Simulation summary

* Ta2WRu (Fm-3m), (211) surface: DFT (r2SCAN) surface energy γ 3.33 J/m²
* tetragonal perovskite PbVO$_3$(111) surface: DFT (r2SCAN) (remark: may be polar) surface energy γ 0.80 J/m²
* Sc3Mn4Ge4 (Immm), (001) surface: DFT (r2SCAN) surface energy γ 1.65 J/m²
* CaAl2Ge2O8 (P-3), (10-11) surface: DFT (r2SCAN) surface energy γ 0.94 J/m²
* RbSc$_2$F$_7$(110) surface (Cmmm): DFT (r2SCAN) (remark: perhaps lowered by a distortion) surface energy γ 1.20 J/m²
* Ga$_4$GeSb$_2$Se(110) surface (I$\bar{4}$2m): r²SCAN+rVV10 surface energy γ 0.69 J/m²
* YPt2B (P6222), (10-11) surface: DFT (r2SCAN) surface energy γ 1.84 J/m²
* GePN$_3$(100) surface (P2$_1$): DFT (r2SCAN) surface energy γ 1.36 J/m²
* BaAg$_2$O$_2$(100) surface (I4$_1$/amd): DFT (r2SCAN) surface energy γ 0.56 J/m²
* In$_2$SnS(211) surface (I$\bar{4}$2d): r²SCAN+rVV10 surface energy γ 0.60 J/m²
* Rb$_2$AsCl$_5$(301) surface (I4mm): r²SCAN+rVV10 surface energy γ 0.21 J/m²
* Hf$_5$Co(101) surface (Cmcm), nonmagnetic calculation: DFT (r2SCAN) surface energy γ 1.79 J/m²
* MnFe$_6$Al$_3$(100) surface (P2$_1$/m): DFT (r2SCAN) surface energy γ 2.13 J/m²
* TbMn$_2$Ge$_2$(112) surface (I4/mmm): DFT (r2SCAN) surface energy γ 1.27 J/m²
* FeCo4Al (P3m1), (0001) surface: DFT (r2SCAN) surface energy γ 2.44 J/m²
* Re$_2$Be(211) surface (I4/mcm): DFT (r2SCAN) surface energy γ 3.60 J/m²
* K₂HgSnTe₄ (I4̄2m, tetragonal), (110) face: DFT (r2SCAN) surface energy γ 0.20 J/m²
* Y5Au2 (C2/c), (201) surface: DFT (r2SCAN) surface energy γ 1.21 J/m²
* Sr$_4$SbAsO(001) surface (I4mm): r²SCAN+rVV10 surface energy γ 0.60 J/m²
* MnCu$_4$Sn(331) surface (F$\bar{4}$3m): DFT (r2SCAN) surface energy γ 1.47 J/m²
* KBePO$_4$(010) surface (Pna2$_1$): DFT (r2SCAN) surface energy γ 0.64 J/m²
* In$_2$SbAs(113) surface (P$\bar{4}$m2): r²SCAN+rVV10 surface energy γ 0.68 J/m²
* BaSiP2 (C2/c), (111) surface: DFT (r2SCAN) surface energy γ 0.67 J/m²
* chalcopyrite LiInTe2 (I-42d), (101) surface: DFT (r2SCAN) surface energy γ 0.36 J/m²